Simulation summary

Formula & System & Method & Remark & Result \\
\hline
isolated neutral N–Ti diatomic system & pair potential normalized to the Coulomb repulsion of the bare nuclei, lowest electronic state obtained & scalar-relativistic r2SCAN & not checked against measurements & screening function (0.35 Å apart) 0.152; screening function (0.4 Å apart) 0.126; screening function (0.45 Å apart) 0.105; screening function (0.5 Å apart) 0.0873; screening function (0.6 Å apart) 0.0571 \\
isolated neutral Ca–Ba diatomic system & pair potential normalized to the Coulomb repulsion of the bare nuclei, lowest electronic state obtained & scalar-relativistic r2SCAN & not checked against measurements & screening function (0.7 Å apart) 0.0274; screening function (0.8 Å apart) 0.0201; screening function (0.9 Å apart) 0.0153; screening function (1 Å apart) 0.0117; screening function (1.1 Å apart) 0.00879; screening function (1.2 Å apart) 0.00661 \\
isolated neutral Mg–Au diatomic system & pair potential normalized to the Coulomb repulsion of the bare nuclei, lowest electronic state obtained & scalar-relativistic r2SCAN & not checked against measurements & screening function (2 Å apart) -0.000126; screening function (2.2 Å apart) -0.000296 \\
an isolated pair of neutral Zn and Ru atoms & lowest electronic state found, the interaction energy over the bare nuclei's repulsion & scalar-relativistic r2SCAN & not checked against measurements & screening function (0.7 Å apart) 0.0217; screening function (0.8 Å apart) 0.0146; screening function (0.9 Å apart) 0.0101; screening function (1 Å apart) 0.00704; screening function (1.1 Å apart) 0.00488; screening function (1.2 Å apart) 0.00338 \\
isolated neutral Te–Ir diatomic system & pair potential normalized to the Coulomb repulsion of the bare nuclei, lowest electronic state obtained & scalar-relativistic r2SCAN & not checked against measurements & screening function (0.4 Å apart) 0.0597; screening function (0.45 Å apart) 0.0467; screening function (0.5 Å apart) 0.0373; screening function (0.6 Å apart) 0.0249; screening function (0.7 Å apart) 0.0167; screening function (0.8 Å apart) 0.0113 \\
isolated neutral Ne–Ba diatomic system & pair potential normalized to the Coulomb repulsion of the bare nuclei, lowest electronic state obtained & scalar-relativistic r2SCAN & not checked against measurements & screening function (0.2 Å apart) 0.243; screening function (0.25 Å apart) 0.187; screening function (0.3 Å apart) 0.149; screening function (0.4 Å apart) 0.0982; screening function (0.45 Å apart) 0.0797; screening function (0.5 Å apart) 0.0655 \\
isolated neutral In–Bi diatomic system & pair potential normalized to the Coulomb repulsion of the bare nuclei, lowest electronic state obtained & scalar-relativistic r2SCAN & not checked against measurements; lacks spin-orbit coupling, which matters here & screening function (1.2 Å apart) 0.00300; screening function (1.3 Å apart) 0.00210; screening function (1.4 Å apart) 0.00147; screening function (1.5 Å apart) 0.00103; screening function (1.6 Å apart) 0.000713; screening function (1.8 Å apart) 0.000330 \\
isolated neutral He–Lu diatomic system & pair potential normalized to the Coulomb repulsion of the bare nuclei, lowest electronic state obtained & scalar-relativistic r2SCAN & not checked against measurements & screening function (0.35 Å apart) 0.111; screening function (0.4 Å apart) 0.0896; screening function (0.45 Å apart) 0.0727; screening function (0.5 Å apart) 0.0593; screening function (0.6 Å apart) 0.0401; screening function (0.7 Å apart) 0.0281 \\
isolated neutral Sc–Sr diatomic system & pair potential normalized to the Coulomb repulsion of the bare nuclei, lowest electronic state obtained & scalar-relativistic r2SCAN & not checked against measurements & screening function (0.25 Å apart) 0.186; screening function (0.3 Å apart) 0.147; screening function (0.35 Å apart) 0.119; screening function (0.4 Å apart) 0.0941; screening function (0.45 Å apart) 0.0749; screening function (0.5 Å apart) 0.0609 \\
isolated neutral P–Xe diatomic system & pair potential normalized to the Coulomb repulsion of the bare nuclei, lowest electronic state obtained & scalar-relativistic r2SCAN & not checked against measurements & screening function (0.6 Å apart) 0.0456; screening function (0.7 Å apart) 0.0324; screening function (0.8 Å apart) 0.0234; screening function (0.9 Å apart) 0.0175; screening function (1 Å apart) 0.0135; screening function (1.1 Å apart) 0.0104 \\
isolated neutral He–Mo diatomic system & pair potential normalized to the Coulomb repulsion of the bare nuclei, lowest electronic state obtained & scalar-relativistic r2SCAN & not checked against measurements & screening function (0.3 Å apart) 0.189; screening function (0.35 Å apart) 0.158; screening function (0.4 Å apart) 0.130; screening function (0.45 Å apart) 0.107; screening function (0.5 Å apart) 0.0882; screening function (0.6 Å apart) 0.0606 \\
isolated neutral N–Ba diatomic system & pair potential normalized to the Coulomb repulsion of the bare nuclei, lowest electronic state obtained & scalar-relativistic r2SCAN & not checked against measurements & screening function (0.2 Å apart) 0.254; screening function (0.25 Å apart) 0.196; screening function (0.3 Å apart) 0.155; screening function (0.35 Å apart) 0.126; screening function (0.4 Å apart) 0.103; screening function (0.45 Å apart) 0.0847 \\
an isolated pair of neutral O and Y atoms & lowest electronic state found, the interaction energy over the bare nuclei's repulsion & scalar-relativistic r2SCAN & not checked against measurements & screening function (0.45 Å apart) 0.0884; screening function (0.5 Å apart) 0.0732; screening function (0.6 Å apart) 0.0508; screening function (0.7 Å apart) 0.0343; screening function (0.8 Å apart) 0.0223; screening function (0.9 Å apart) 0.0141 \\
isolated neutral Mn–Ir diatomic system & pair potential normalized to the Coulomb repulsion of the bare nuclei, lowest electronic state obtained & scalar-relativistic r2SCAN & not checked against measurements; lacks spin-orbit coupling, which matters here & screening function (1 Å apart) 0.00492; screening function (1.1 Å apart) 0.00321; screening function (1.2 Å apart) 0.00205; screening function (1.3 Å apart) 0.00126; screening function (1.4 Å apart) 0.000748; screening function (1.5 Å apart) 0.000419 \\
isolated neutral B–Re diatomic system & pair potential normalized to the Coulomb repulsion of the bare nuclei, lowest electronic state obtained & scalar-relativistic r2SCAN & not checked against measurements & screening function (0.5 Å apart) 0.0539; screening function (0.6 Å apart) 0.0362 \\
isolated neutral I–Tl diatomic system & pair potential normalized to the Coulomb repulsion of the bare nuclei, lowest electronic state obtained & scalar-relativistic r2SCAN & not checked against measurements & screening function (0.9 Å apart) 0.00855; screening function (1 Å apart) 0.00603; screening function (1.1 Å apart) 0.00425 \\
isolated neutral V–Se diatomic system & pair potential normalized to the Coulomb repulsion of the bare nuclei, lowest electronic state obtained & scalar-relativistic r2SCAN & not checked against measurements & screening function (0.25 Å apart) 0.186; screening function (0.3 Å apart) 0.145; screening function (0.35 Å apart) 0.117; screening function (0.4 Å apart) 0.0928; screening function (0.45 Å apart) 0.0726; screening function (0.5 Å apart) 0.0578 \\
isolated neutral Sr–Re diatomic system & pair potential normalized to the Coulomb repulsion of the bare nuclei, lowest electronic state obtained & scalar-relativistic r2SCAN & not checked against measurements & screening function (0.8 Å apart) 0.0116; screening function (0.9 Å apart) 0.00803; screening function (1 Å apart) 0.00555 \\
isolated neutral La–Hg diatomic system & pair potential normalized to the Coulomb repulsion of the bare nuclei, lowest electronic state obtained & scalar-relativistic r2SCAN & not checked against measurements; r2SCAN's free La atom has a configuration that isn't the lowest in CCSD(T) & screening function (2 Å apart) 0.000206; screening function (2.2 Å apart) 9.94e-05; screening function (2.4 Å apart) 3.9e-05; screening function (2.6 Å apart) 5.66e-06; screening function (2.8 Å apart) -1.14e-05; screening function (3 Å apart) -1.87e-05 \\
isolated neutral Be–Ba diatomic system & pair potential normalized to the Coulomb repulsion of the bare nuclei, lowest electronic state obtained & scalar-relativistic r2SCAN & not checked against measurements & screening function (0.9 Å apart) 0.0235; screening function (1 Å apart) 0.0181; screening function (1.1 Å apart) 0.0138; screening function (1.2 Å apart) 0.0104; screening function (1.3 Å apart) 0.00776; screening function (1.4 Å apart) 0.00578 \\
isolated neutral Nb–Ru diatomic system & pair potential normalized to the Coulomb repulsion of the bare nuclei, lowest electronic state obtained & scalar-relativistic r2SCAN & not checked against measurements & screening function (0.7 Å apart) 0.0236; screening function (0.8 Å apart) 0.0160; screening function (0.9 Å apart) 0.0105; screening function (1 Å apart) 0.00683; screening function (1.1 Å apart) 0.00440; screening function (1.2 Å apart) 0.00278 \\
an isolated pair of neutral Kr and Ba atoms & lowest electronic state found, the interaction energy over the bare nuclei's repulsion & scalar-relativistic r2SCAN & not checked against measurements & screening function (3.75 Å apart) 1.31e-05; screening function (4 Å apart) 1.04e-05 \\
an isolated pair of neutral Na and K atoms & lowest electronic state found, the interaction energy over the bare nuclei's repulsion & scalar-relativistic r2SCAN & not checked against measurements & screening function (1.5 Å apart) 0.00505; screening function (1.6 Å apart) 0.00376; screening function (1.8 Å apart) 0.00213; screening function (2 Å apart) 0.00126; screening function (2.2 Å apart) 0.000729; screening function (2.4 Å apart) 0.000364 \\
isolated neutral O–Mo diatomic system & pair potential normalized to the Coulomb repulsion of the bare nuclei, lowest electronic state obtained & scalar-relativistic r2SCAN & not checked against measurements & screening function (0.45 Å apart) 0.0858; screening function (0.5 Å apart) 0.0709; screening function (0.6 Å apart) 0.0479; screening function (0.7 Å apart) 0.0309; screening function (0.8 Å apart) 0.0194; screening function (0.9 Å apart) 0.0120 \\